crystal & space group & case & functional & remark & result \\
\hline
reduced-density amorphous InGaZnO₄ (ρ = 4.75 g cm⁻³) & - & Ga atom (with a share of the trapped electrons; neighbours O at 1.80 and 1.93 Å; nearest metal In at 2.66 Å; 1.65 Å from the defect) at an O vacancy holding one H (charge -1; as H on metal; the missing O was bonded to 1 In and 2 Ga; nearest metals Ga at 1.6 Å, Ga at 1.8 Å, In at 2.3 Å, Zn at 3.2 Å and Zn at 3.2 Å) & HSE06 ΔSCF on r²SCAN geometries & not checked against measurements; a learned potential made the glass; metals trap two of the electrons, and in HSE06 such forms are almost never as stable as charge +1; without the cell's charged background, about 0.2 eV higher per unit of positive charge & core-level Ga 2p binding-energy shift (relative to its element's mean in the defect-free film) 0.00 eV \\
beta-Ga₂O₃ & C2/m, #12 & defect pair of carbon substituting for oxygen and an interstitial hydrogen atom (C_O–Hᵢ), charge +1, on the O site with 3 Ga at 1.84 to 1.94 Å, atom: Ga with 5 O at 1.95 to 2.23 Å and 1 C at 1.98 Å, 2.0 Å from the defect & HSE06 ΔSCF on r²SCAN geometries & such values missed their lab check, which had only other elements & core-level Ga 2p binding-energy shift (relative to the same site in the perfect crystal) -0.20 eV; core-level Ga 2p binding-energy shift (relative to the mean over Ga's sites in the perfect crystal) -0.24 eV \\
a-In–Ga–Zn–O with cation ratio In:Ga:Zn = 5:1:6 & - & Ga atom (neighbours O at 1.79, 1.84, 1.85 and 1.90 Å; nearest metal Zn at 2.79 Å), quenched structure 2, no defects & r²SCAN ΔSCF & not checked against measurements; a learned potential made the glass & core-level Ga 2p binding-energy shift (relative to its element's mean in the defect-free film) -0.14 eV \\
wurtzite GaN & P6₃mc, #186 & molybdenum substituting for gallium (Mo_Ga), charge +3, atom: Ga with 4 N at 1.91 to 2.08 Å, 3.3 Å from the defect & PBEsol ΔSCF on r²SCAN geometries & such values missed their lab check, which had only other elements & core-level Ga 2p binding-energy shift (relative to the perfect crystal) 1.33 eV \\